According to HSE06, Al5Cu2NiIr2 (Amm2) (remark: doubtful: it includes the strain energy of another functional's geometry) has a formation energy of -0.69 eV per atom.
According to HSE06, Hg2Cd3S5 (Imm2) has a density of 5.794 g/cm³, a mean distance to the nearest neighbour of 2.554 Å, a lattice constant a of 4.177 Å, a lattice constant b of 20.87 Å, a lattice constant c of 5.909 Å and a mean distance from S to its 4 nearest neighbours of 2.558 Å.